{"compound": "beta-Sn", "space_group": "I41/amd", "system": "(110)-oriented surface, film 12.4 angstroms in thickness", "method": "RPBE", "density of states N(E) averaged over approximately EF ± 0.2 eV [states/eV per atom]": 0.568}
{"compound": "SiC", "space_group": "P63/mmc", "system": "(10-10)-oriented surface, film 12.4 angstroms in thickness", "method": "DFT (PBEsol)", "density of states N(E) averaged over approximately EF ± 0.2 eV [states/eV per atom]": 0.357}